Computed values

formula	symmetry	system	functional	result
HfScAl	P63/mmc	-	DFT (r2SCAN)	compression modulus 94 GPa
Co3CuAl2	P3m1, #156	-	DFT (PBEsol)	length of lattice vector a 2.604 Å; c lattice constant 11.92 Å; calculated density 6.985 g/cm3; mean nearest-neighbor separation 2.456 Å; min. Cu–1NN distance 2.520 Å; longest Cu–neighbour distance in the first coordination sphere 2.604 Å
RbY2TlSe4	P-6m2, #187	+2% biaxial strain in the (11-20) plane, other dimensions held	r2SCANh	calculated band gap 2.7 eV
Ta2Mn4GeSi	P4/mmm, #123	-	DFT (LDA)	net spin moment 0.0 μ_B/atom